First-principles data

Calculations on Ca2Au6Si (Fm-3m) with r2SCAN (remark: elastically unstable) yield a ρ_calc of 11.7 g/cc.
Calculations on NaLiPb2Br6 (R3) with r2SCAN+rVV10 yield an EFG Vzz (Na) of 0.115 ×10²¹ V/m², a ηQ(Na) of 0.00, a size of the Na NMR quadrupolar coupling CQ of 0.290 MHz, a frequency of the uppermost Na NQR line of 0.145 MHz, an EFG Vzz (Li) of 0.01 ×10²¹ V/m² and a ηQ(Li) of 0.00.